DFT results

With a fit to the RPA's screening (on r2SCAN's bands), we obtain for Pr15SbI16O80 in C2, No. 5 an inverse range of the screening of 1.31 Å⁻¹.
Calculations on SrAlSiN3 in P21 with a fit to the RPA's screening (on r2SCAN's bands) yield an inverse range of the screening of 1.41 Å⁻¹.
Calculations on BiIn2AsS6 in Cm with a fit to the RPA's screening (on r2SCAN's bands) yield an inverse range of the screening of 1.25 Å⁻¹.
With a fit to the RPA's screening (on r2SCAN's bands), we obtain for chalcopyrite magnesium silicon arsenide an inverse range of the screening of 1.17 Å⁻¹.